DFT results

| Crystal | Space group | Theory | E_form [eV atom⁻¹] |
|---|---|---|---|
| TaRe | Cmmm | DFT (r2SCAN) | -0.3 |
| MgPdZn2 | I4/mmm | r2SCAN+rVV10 | -0.4 |
| YSb7(PO4)8 | Cm | rev-vdW-DF2 | -2.1 |
| Ac₅Pd₂O₁₂ | C2/m | DFT (r2SCAN) | -2.6 |